Calculated properties

Within DFT (r2SCAN), NaCu5V2O12 (space group #201) is found to have a mass per unit volume of 5.56 g/cm3, a ΔE vs. competing phases of 84 meV per atom, a crystal binding energy relative to isolated atoms of 4.57 eV/atom and a density of states at the Fermi level of 0.36 per eV per atom. Na3La4AgTe8 (space group #160) was studied in derived from HSE06, and from the study of doping limits (r²SCAN+rVV10, against HSE06's band edges), where its energy difference between the n-type and p-type doping limits equals 0.40 eV. a (0001)-oriented Na2Ba2O3 surface (space group #166) was studied in HSE06, as a correction to r²SCAN+rVV10 (remark: about 0.6 eV more on a face of like energy), where its IP (HSE06) equals 3.25 eV and its HSE06 electron affinity equals -0.92 eV. Within DFT (r2SCAN), a neutral V_Ti center in LuScTi4Ni8Pd10 (space group #123) is found to have a change in net magnetic moment per vacancy of 1.55 μ_B. Within DFT (r2SCAN), Bi2Ge4O11 (space group #84) is found to have a G of 11 GPa and an elastic modulus (E) of 30 GPa. Within DFT (r2SCAN), a (0 1 0)-oriented ordered Hg0.25Zn0.75O surface (space group #31) is found to have a surface energy σ of 0.80 J/m². Within r²SCAN+rVV10, a (1 1 1)-oriented Rb3YF6 surface (space group #206) is found to have a surface energy σ of 0.34 J/m². Within DFT (r2SCAN), ordered Ga0.5Al0.5BO3 (space group #148) is found to have a calculated band gap of 5.86 eV. KBiTeS (space group #14) was studied in r²SCAN+rVV10, where its V/N equals 32.1 Å^3/atom. Within DFT (r2SCAN), a (1 0 0)-oriented Mg11HfBeSi11As24 surface (space group #1) (remark: may be polar) is found to have a surface energy σ of 0.88 J/m². a (1 0 1)-oriented antimony selenide bromide surface (space group #11) was studied in r²SCAN+D4 (remark: perhaps lowered by a distortion), where its surface energy σ equals 0.14 J/m². Within hybrid DFT (HSE06), ZnCr2O5 (space group Cmcm) is found to have a formation energy from the elements of -1.76 eV/atom. Hf3Co4Sb3 (space group #156) was studied in DFT (r2SCAN) (remark: the magnetic order is undecided), where its max. atomic moment equals 1.49 μ_B, its saturation magnetization equals 0.20 T, its absolute value of the spin polarization at E_F equals 90 % and its E(lowest non-FM order) − E(FM) equals 4 meV per magnetic atom. Within DFT (r2SCAN), MgCoNi12Si11 (space group #25) (remark: the magnetic order is undecided) is found to have a max. atomic moment of 0.33 μ_B, a saturation magnetization of 0.03 T, an absolute value of the spin polarization at E_F of 11 % and an E(lowest non-FM order) − E(FM) of 2.9 meV per magnetic atom. a (1 3 1)-oriented YNiGe2 surface (space group #63) was studied in PET-MAD, on structures that it relaxed and DFT didn't (remark: on (131), next to Ni and Y), where its MLIP energy of adjacent coadsorbed H2 fragments (MLIP-relaxed structures) equals -0.52 eV. Within r²SCAN+rVV10, a (1 1 0)-oriented LiPtPb surface (space group #216) is found to have an E_vac − E_F of 3.92 eV. cupric chromate (space group #2) was studied in r²SCAN+U+rVV10, where its max. atomic moment equals 0.69 μ_B, its saturation magnetization equals 0.00 T and its E(lowest non-FM order) − E(FM) equals -25.4 meV per magnetic atom. TiNbReHg (space group #129) was studied in DFT (r2SCAN), where its formation energy from the elements equals -0.22 eV/atom. Mn2ZnC (space group #194) was studied in DFT (r2SCAN), where its V/N equals 11.4 Å^3/atom. LiZnCl3 (space group #148) was studied in hybrid DFT (HSE06), where its calculated direct gap E_g^dir equals 5.97 eV, its mass per unit volume equals 3.00 g/cm3 and its ΔE vs. competing phases equals 70 meV per atom. Ti5O7 (space group C2/m) was studied in r²SCAN+U, where its mass per unit volume equals 4.33 g/cm3, its ΔE vs. competing phases equals 68 meV per atom and its density of states at the Fermi level equals 0.13 per eV per atom. Within DFT (PBEsol), MgZn2N2 (space group #164) is found to have a V/N of 10.8 Å^3/atom. Within r²SCAN+U+rVV10, MgV2F12 (space group P-3) is found to have a net spin moment of 0.00 μB per atom. AgTh2Nb3O12 (space group #15) was studied in DFT (r2SCAN), where its G equals 41 GPa and its elastic modulus (E) equals 109 GPa.